DFT results

We ran r2SCAN+rVV10 on the reaction CoCp(CO)2 → Co(C5H5)(CO)* + CO* (CoCp(CO)2 = dicarbonyl(cyclopentadienyl)cobalt) at a full inhibitor layer of bis(dimethylamino)dimethylsilane (bound by SiMe2(NMe2)2 → SiC6H17N2* + ½ H2; 1.9 per nm²), less one molecule per cell, on bare Ru(0001) surface (slab cell with a surface area of 1.57 nm²) (remark: not checked against measurements; from a constrained structure, not a true saddle) and found that its saddle-point energy relative to the isolated reactants is -3.36 eV and its activation energy from the adsorbed state is 0.12 eV. We ran optB88-vdW//r2SCAN+rVV10 on the reaction [C5H7O2]* + Mo(cht)(CO)3 → [C5H7O2]Mo(cht)(CO)2* + CO (Mo(cht)(CO)3 = tricarbonyl(cycloheptatriene)molybdenum) at a full inhibitor layer of acetylacetone (enol) (bound by Hacac + OH* → C5H7O2* + H2O; 3.6 per nm²) on a-Al2O3 with a surface OH coverage of 7.2 per nm² (slab cell with a surface area of 1.11 nm²) (remark: not checked against measurements; an unconfirmed saddle; one patch of a glass that a learned potential made; the slab has a lower form) and found that its saddle-point energy relative to the isolated reactants is 0.72 eV and its activation energy from the adsorbed state is 1.57 eV. We ran r2SCAN on r2SCAN+rVV10 geometries on the reaction Si-O + H2O → Si-OH + H-O of one molecule with one Si-O bond in amorphous SiO2 (low density) (representative scissile bond of 1.63 Å, attacked Si center 4-fold coordinated by O, departing O 2-fold by Si with a bond angle of 127°) (remark: barely checked against measurements; the glass is a bond-switching model; probably about 0.2 eV too low, to judge by coupled cluster on molecules) and found that its reaction barrier measured from the free molecule and the empty glass is 1.54 eV and its barrier height from the molecule's lowest-energy configuration adjacent to the bond is 1.86 eV. When the reaction Ru(tmm)(CO)3 → Ru(tmm)(CO)2* + CO (Ru(tmm)(CO)3 = tricarbonyl(trimethylenemethane)ruthenium) at a full inhibitor layer of CF3COOH (bound by CF3COOH + NH2* → C2O2F3* + NH3; 3.4 per nm²) on non-crystalline Si3N4 with 4.3 surface NH2 and 4.3 surface NH per square nanometer (slab cell with a surface area of 1.16 nm²) is calculated with rev-vdW-DF2//r2SCAN+rVV10 (remark: not checked against measurements; its edge-sharing tetrahedra may be unusually reactive; one patch of a glass that a learned potential made; the slab has a lower form), the saddle-point energy relative to the isolated reactants is 1.98 eV, the activation energy from the adsorbed state is 2.40 eV, the ΔE_TS, inhibited minus uninhibited surface, each at its best site is 1.00 eV, the reaction energy with the products still adsorbed, referenced to the separated reactants is 1.74 eV and the overall reaction energy, separated reactants to separated products is 1.86 eV. When the reaction MoCp2H2 → MoH(C5H5)2* + H* (MoCp2H2 = bis(cyclopentadienyl)dihydridomolybdenum) at a full inhibitor layer of bis(dimethylamino)dimethylsilane (bound by SiMe2(NMe2)2 → SiC4H12N* + C2H6N*; 1.3 per nm²) on bare W(110) surface (slab cell with a surface area of 1.48 nm²) is calculated with optB88-vdW//r2SCAN+rVV10 (remark: not checked against measurements; the inhibitors move aside, over an unknown barrier; the top may be a constrained point on the way into the layer), the saddle-point energy relative to the isolated reactants is 1.64 eV and the ΔE_TS, inhibited minus uninhibited surface, each at its best site is 5.91 eV. We ran r2SCAN+rVV10 on the reaction RuO4 → RuO3* + O* at a full inhibitor layer of benzenethiol (bound by PhSH → C6H5S* + ½ H2; 5.4 per nm²), less one molecule per cell, on bare Cu(111) surface (slab cell with a surface area of 1.48 nm²) (remark: not checked against measurements; from a constrained structure, not a true saddle; the inhibitors move aside, over an unknown barrier; the top may be a constrained point on the way into the layer) and found that its saddle-point energy relative to the isolated reactants is -0.11 eV and its ΔE_TS, inhibited minus uninhibited surface, each at its best site is 2.70 eV. When the reaction O-H* + Hf(MeCp)2Me(OMe) → O-Hf(MeCp)2(OMe)* + CH4 (Hf(MeCp)2Me(OMe) = methoxo(methyl)bis(methylcyclopentadienyl)hafnium) at a full inhibitor layer of acetic acid (bound by AcOH + OH* → C2H3O2* + H2O; 6.7 per nm²), less one molecule per cell, on amorphous HfO2 with 6.7 OH per nm² (1.19 nm² cell) is calculated with r2SCAN+rVV10 (remark: not checked against measurements; a lower path may exist; a spectator ligand has slipped on or left its metal; a surface atom is drawn up, over an unknown barrier; an unconfirmed saddle; one patch of a glass that a learned potential made), the saddle-point energy relative to the isolated reactants is 0.99 eV, the activation energy from the adsorbed state is 1.74 eV and the ΔE_TS, inhibited minus uninhibited surface, each at its best site is 1.61 eV. We ran rev-vdW-DF2//r2SCAN+rVV10 on the reaction [C2H3O2]* + MoOCl4 → Cl* + [C2H3O2]MoOCl3* at a full inhibitor layer of acetic acid (bound by AcOH → C2H3O2* + ½ H2; 5.6 per nm²) on bare TiN(100) (1.78 nm² cell) (remark: not checked against measurements; an unconfirmed saddle) and found that its saddle-point energy relative to the isolated reactants is 0.60 eV. We ran r2SCAN on r2SCAN+rVV10 geometries on the reaction Si-N + HF → Si-F + H-N of one molecule with one Si-N bond in a-SiBCN (8 at.% H, Si28B24N54C8H10 supercell) (at one 1.83 Å bond picked for a low product, with the attacked Si bonded to 3 N and 1 C, and the leaving N to 1 B and 2 Si at angles of 97° and 127° to the bond) (remark: barely checked against measurements; the glass is a bond-switching model; this glass's gap and easiest reactions may be those of defects; probably about 0.2 eV too low, to judge by coupled cluster on molecules) and found that its reaction barrier measured from the free molecule and the empty glass is 0.24 eV and its barrier height from the molecule's lowest-energy configuration adjacent to the bond is 0.45 eV.